Computed values

wurtzite GaN alloyed with In at 8.33% of the cation sites, zero stress, one Ga44In4N48 special quasirandom structure (SQS), single-domain / hybrid DFT (HSE06) (remark: the same calculation in r2SCAN+rVV10 missed its lab check) / d33 2.9 pm/V / d31 -1.5 pm/V / d15 -3.2 pm/V / d33,f piezo coefficient of a clamped thin film (c-axis direction) 2.14 pm/V
Mo3Si (trimolybdenum silicide) in Pm-3n, no. 223, B substituting for Mo in an off-center position / DFT (PBEsol) (remark: not checked against measurements) / relative formation energy of B (most stable site = 0) under extreme Mo-rich conditions, at which a native defect forms at no energy cost 2.90 eV / relative formation energy of B (most stable site = 0) under extreme Si-rich conditions, at which a native defect forms at no energy cost 0.00 eV / E_f − E_f,min for B sites at mid-range chemical potentials 1.04 eV
InF3(01-12) surface, ligand transfer F* + AlCl(CH3)2 → Cl* + AlF(CH3)2, which hands Cl to a top In atom (originally bonded to 6 F), lateral cell area of 1.17 nm² / ωB97M-V//r2SCAN+rVV10 (remark: not checked against measurements) / adsorption energy before reaction (negative if bound) -2.10 eV / reaction energy ΔE = E(separated products) − E(separated reactants), lowest-energy surface structure found -0.55 eV
hydroxylated (101) surface of α-cristobalite SiO2 with 4.9 single silanol groups nm⁻², etch step (*O)3Si(OH) + HI(g) → (*O)3SiI + H2O(g) (HI replacing OH), lateral cell area of 1.63 nm² / RPBE//r2SCAN+rVV10 (remark: r2SCAN+rVV10 missed its lab check on barriers) / intrinsic activation energy (relative to the adsorbed reactant) 1.15 eV / relative energy of the transition state, with the separated reactants as zero 1.15 eV / backward barrier from the adsorbed product state 1.01 eV
[Ge(H2SiO4)(OH)4]²⁻ in aqueous solution, trigonal bipyramidal, singlet, ligand bound by 1 O, protonated at O ×2; ligand, in any protonation state: silicate / ωB97M-V/SMD//B3LYP-D4 with no outer waters / net atomic charge of germanium from intrinsic atomic orbitals 1.69 e / sum of IAO partial charges over the atoms of the H2SiO4 ligand -1.54 e / mean partial charge per coordinated hydroxide in the intrinsic atomic orbital basis -0.54 e / net atomic charge of the most positive H from IAO population analysis 0.407 e
tetragonal (P42/nmc) HfO2 with Ce on 18.8% of the cation sites, stress-free, one quasi-random Hf26Ce6O64 cell / HSE06 on r2SCAN+rVV10 geometries (remark: the same calculation in r2SCAN+rVV10 missed its lab check; the tetragonal cell is distorted, and is tetragonal only on average) / ΔE relative to the polar Pca2_1 phase 23.0 meV per formula unit
an isolated pair of neutral B and V atoms, lowest electronic state found, spin-unrestricted / scalar-relativistic CCSD(T) (remark: unlike r2SCAN's) / net number of unpaired electrons at 0.4 Å 2 / net number of unpaired electrons at 0.45 Å 2 / net number of unpaired electrons at 0.5 Å 2 / net number of unpaired electrons at 0.6 Å 2 / net number of unpaired electrons at 0.7 Å 2 / net number of unpaired electrons at 0.8 Å 2
GaAs (gallium arsenide), gallium-on-arsenic antisite (GaAs), charge -2, atom: As with 4 Ga at 2.43 to 2.49 Å, 4.0 Å from the defect / DFT (r2SCAN) / As Bader charge q (ground state) -0.67 e / defect-induced change in the Bader charge on arsenic 0.00 e
Σ3 (22-1)/(001)[1-10] ATGB in fcc Rh / DFT (PBEsol) (remark: the same calculation in r2SCAN missed its lab check) / σGB (grain boundary energy) 1.275 J/m²
wurtzite GaN alloyed with B at 8.33% of the cation sites, (0001) layer biaxially strained by 0%, one Ga44B4N48 quasirandom cell, no configurational averaging / r2SCAN+rVV10 (remark: not checked against measurements) / squared thickness-mode coupling factor k_t² 0.9 %
amorphous Ta2O5 with 4.7 OH per 100 Å² of surface, full inhibitor layer of acetic acid (bound by AcOH + OH* → C2H3O2* + H2O), 1.27 nm² slab cell, inhibitor loading 3.9 molecules/nm² / r2SCAN+rVV10 (remark: one patch of a glass that a learned potential made; some protons have moved; the slab has a lower form) / van der Waals footprint of the molecules as a fraction of the surface area 0.69 / D_max of the openings in the layer 3.2 Å / mean top-atom height of the adsorbed molecules above the surface 2.2 Å
amorphous Al2O3 with 7.2 OH per 100 Å² of surface, reaction pyrrole → NC4H4* + H* (by N-H scission), 1.11 nm² supercell, gas pressure 10 Pa / transition-state theory on rev-vdW-DF2//r2SCAN+rVV10 (remark: this method missed its lab check on sticking probabilities; includes a surface proton's move; one patch of a glass that a learned potential made; the product can fall back, so it assumes a further step that takes 1 s; the slab has a lower form; with estimated vibrations) / log10 of the site-normalised net rate (s⁻¹) at 150 °C, parallel reactions not considered -20.9 / log10 of the site-normalised net rate (s⁻¹) at 250 °C, parallel reactions not considered -19.6 / log10 of the site-normalised net rate (s⁻¹) at 350 °C, parallel reactions not considered -18.7 / log10 of the site-normalised net rate (s⁻¹) at 450 °C, parallel reactions not considered -18.0